According to PBEsol, N-site Se in gamma′-Co4N (1 in 8) (remark: doubtful: a label or description may not fit the structure that was computed) has a ⟨dNN⟩ (dopant site, 6-fold coordination) of 2.229 Å.